GaInTe₂ in P4/mmm
functional: r2SCAN
lowest optical phonon at the zone centre (negative if imaginary): 31.05 cm⁻¹